Cd(SeH)Br (space group C2/m) was studied in r2SCAN+rVV10 (remark: elastically unstable), where its C$_{46}$ equals 2.0 GPa. Within r²SCAN, Pt$_{2}$CoSc$_{8}$ (space group No. 12) is found to have a C$_{44}$ of 36.8 GPa, a C$_{55}$ of 31.9 GPa, a C$_{66}$ of 29.2 GPa, a C$_{15}$ of -4.2 GPa, a C$_{25}$ of 1.3 GPa and a C$_{35}$ of -6.4 GPa. Ag$_{4}$Ca$_{2}$Sr (space group No. 71) was studied in r²SCAN, where its C$_{44}$ equals 20.4 GPa, its C$_{55}$ equals 16.2 GPa and its C$_{66}$ equals 22.5 GPa. Within r2SCAN+rVV10, C16H8S4Se4 (space group P-1) is found to have a C$_{24}$ of 2.2 GPa, a C$_{25}$ of -1.8 GPa, a C$_{26}$ of 4.9 GPa, a C$_{34}$ of 2.8 GPa, a C$_{35}$ of 1.5 GPa and a C$_{36}$ of 2.8 GPa. Within r2SCAN+rVV10, CdYbK$_{2}$As$_{2}$ (space group No. 115) is found to have a C$_{11}$ of 63.1 GPa, a C$_{12}$ of 15.4 GPa, a C$_{13}$ of 17.6 GPa, a C$_{33}$ of 48.0 GPa, a C$_{44}$ of 11.5 GPa and a C$_{66}$ of 26.2 GPa. GaZn$_{3}$Ca$_{3}$ (space group No. 12) was studied in r²SCAN, where its C$_{11}$ equals 64.1 GPa, its C$_{12}$ equals 29.3 GPa, its C$_{13}$ equals 30.6 GPa, its C$_{22}$ equals 71.8 GPa, its C$_{23}$ equals 25.6 GPa and its C$_{33}$ equals 70.0 GPa. Within r²SCAN, Cu$_{6}$RhNiSr$_{2}$ (space group No. 148) is found to have a C$_{15}$ of 6.1 GPa. WP4O13 (space group P-1) was studied in r2SCAN+rVV10, where its C$_{45}$ equals -2.6 GPa, its C$_{46}$ equals 0.7 GPa and its C$_{56}$ equals -0.3 GPa. Within r²SCAN, NdNiIn4 (space group Cmcm) is found to have a C$_{11}$ of 123 GPa, a C$_{12}$ of 42.6 GPa, a C$_{13}$ of 63.7 GPa, a C$_{22}$ of 125 GPa, a C$_{23}$ of 53.3 GPa and a C$_{33}$ of 106 GPa. La$_{6}$SiP$_{2}$S$_{3}$ (space group No. 12) was studied in r2SCAN+rVV10, where its C$_{46}$ equals -10.0 GPa. Ir$_{2}$VNb (space group No. 123) was studied in r²SCAN, where its C$_{11}$ equals 511 GPa, its C$_{12}$ equals 118 GPa, its C$_{13}$ equals 203 GPa, its C$_{33}$ equals 462 GPa, its C$_{44}$ equals 150 GPa and its C$_{66}$ equals 79.0 GPa. AgPd2F6 (space group C2/m) was studied in r²SCAN, where its C$_{11}$ equals 42.9 GPa, its C$_{12}$ equals -7.2 GPa, its C$_{13}$ equals 0.3 GPa, its C$_{22}$ equals 54.5 GPa, its C$_{23}$ equals 23.7 GPa and its C$_{33}$ equals 26.0 GPa. MgSrSi (space group No. 129) was studied in r²SCAN, where its C$_{11}$ equals 101 GPa, its C$_{12}$ equals 11.8 GPa, its C$_{13}$ equals 28.6 GPa, its C$_{33}$ equals 71.0 GPa, its C$_{44}$ equals 34.6 GPa and its C$_{66}$ equals 38.8 GPa. Sc$_{4}$Sb$_{3}$Se (space group No. 65) was studied in r²SCAN, where its C$_{44}$ equals 34.3 GPa, its C$_{55}$ equals 69.2 GPa and its C$_{66}$ equals 33.7 GPa. FeRb$_{3}$S$_{3}$ (space group No. 14) was studied in r2SCAN+rVV10, where its C$_{46}$ equals -2.4 GPa. Within r2SCAN+rVV10, AlGaSe$_{3}$ (space group No. 9) is found to have a C$_{46}$ of -9.3 GPa.